Computed values

Task: estimate the PBE0-D3(BJ)//ωB97X-D3(BJ) result for gaseous GaMe(vinyl) (name: methyl(vinyl)gallium) (remark: not checked against measurements).
Answer: vertical ionization energy 7.09 eV, adiabatic ionization energy 5.96 eV, vertical electron affinity 0.55 eV, adiabatic electron affinity 1.05 eV and anion vertical detachment energy 1.37 eV

Q: What does B2GP-PLYP-D3(BJ)//ωB97X-D3(BJ) give for gaseous RhF2(OH) (name: difluoro(hydroxo)rhodium) (remark: not checked against measurements)?
A: The vertical ionization energy is 10.71 eV, the vertical electron affinity is 2.48 eV, the adiabatic electron affinity is 2.98 eV and the anion vertical detachment energy is 3.50 eV.

Task: estimate the ωB97M-V//ωB97X-D3(BJ) result for gaseous HfCl2(OH)2 (name: dichlorodihydroxohafnium) (remark: not checked against measurements).
Answer: vertical ionization energy 11.37 eV, adiabatic ionization energy 10.68 eV, adiabatic electron affinity 0.20 eV and anion vertical detachment energy 2.09 eV

Q: What does B2GP-PLYP-D3(BJ)//ωB97X-D3(BJ) give for gaseous GaBr (name: gallium monobromide)?
A: The vertical ionization energy is 9.57 eV.

Q: What does PBE0-D3(BJ)//ωB97X-D3(BJ) give for gaseous GeCl2Br (name: bromodichlorogermyl radical) (remark: not checked against measurements)?
A: The vertical ionization energy is 9.42 eV, the adiabatic ionization energy is 8.39 eV, the vertical electron affinity is 2.86 eV, the adiabatic electron affinity is 3.74 eV and the anion vertical detachment energy is 4.31 eV.

Task: estimate the B2GP-PLYP-D3(BJ)//ωB97X-D3(BJ) result for gaseous SiH(OEt)3 (name: triethoxysilane) (remark: not checked against measurements).
Answer: vertical ionization energy 10.20 eV and adiabatic ionization energy 9.54 eV

Task: estimate the r²SCAN-D4//ωB97X-D3(BJ) result for gaseous SnMe(OMe)3 (name: trimethoxo(methyl)tin) (remark: not checked against measurements).
Answer: vertical ionization energy 8.91 eV, adiabatic ionization energy 8.67 eV, adiabatic electron affinity 0.80 eV and anion vertical detachment energy 2.14 eV

Task: estimate the CCSD(T)//ωB97X-D3(BJ) result for gaseous Rh(CO)(NH3) (name: ammine(carbonyl)rhodium) (remark: not checked against measurements).
Answer: vertical ionization energy 7.08 eV, vertical electron affinity 0.82 eV, adiabatic electron affinity 1.00 eV and anion vertical detachment energy 1.07 eV

Task: estimate the B2GP-PLYP-D3(BJ)//ωB97X-D3(BJ) result for gaseous SiOF2 (name: difluorooxosilicon).
Answer: vertical ionization energy 12.23 eV and adiabatic ionization energy 11.63 eV

Q: What does ωB97M-V//ωB97X-D3(BJ) give for gaseous InMe2(PH3) (name: dimethyl(phosphine)indium) (remark: not checked against measurements)?
A: The vertical ionization energy is 6.13 eV, the adiabatic ionization energy is 5.24 eV, the vertical electron affinity is 0.51 eV, the adiabatic electron affinity (the anion is in loosely held pieces) is 1.14 eV and the anion vertical detachment energy (the anion is in loosely held pieces) is 1.55 eV.

Task: estimate the r²SCAN-D4//ωB97X-D3(BJ) result for gaseous SO(OH)2 (name: sulfurous acid) (remark: this method's mean absolute error is over its lab check's limit).
Answer: vertical ionization energy 10.83 eV

Task: estimate the B2GP-PLYP-D3(BJ)//ωB97X-D3(BJ) result for gaseous ZnCl2 (name: zinc dichloride).
Answer: vertical ionization energy 11.59 eV

Task: estimate the B2GP-PLYP-D3(BJ)//ωB97X-D3(BJ) result for gaseous CoCl2(NMe3) (name: dichloro(trimethylamine)cobalt) (remark: not checked against measurements).
Answer: vertical ionization energy 9.25 eV, vertical electron affinity 1.48 eV, adiabatic electron affinity 1.65 eV and anion vertical detachment energy 1.96 eV

Q: What does PBE0-D3(BJ)//ωB97X-D3(BJ) give for gaseous Cu(acac)(C2H4) (name: (acetylacetonato)(ethylene)copper) (remark: not checked against measurements)?
A: The vertical ionization energy is 7.97 eV and the adiabatic ionization energy is 7.70 eV.

Task: estimate the PBE0-D3(BJ)//ωB97X-D3(BJ) result for gaseous MnI(CO)5 (name: pentacarbonyliodomanganese) (remark: not checked against measurements; the double hybrid and the other functionals disagree).
Answer: vertical ionization energy 8.35 eV and adiabatic ionization energy 8.31 eV

Task: estimate the r²SCAN-D4//ωB97X-D3(BJ) result for gaseous GaO (name: gallium monoxide) (remark: not checked against measurements).
Answer: vertical ionization energy 10.15 eV, adiabatic ionization energy 9.96 eV, vertical electron affinity 2.45 eV and anion vertical detachment energy 2.45 eV